Simulation summary

Crystal	System	Method	Force on Al at 92.94 fs (positive back toward the surface) [eV/Å]	Force on Al at 116.28 fs (positive back toward the surface) [eV/Å]
adsorbate-free Al(110)	recoil ejection of Al from the surface, kick along the outward normal to the Al atom, which has 7 Al-Al bonds to the surface and is outermost, 0.90 nm² cell at 0 K, one trajectory after a recoil of 4.102 eV	r2SCAN molecular dynamics	0.73	0.36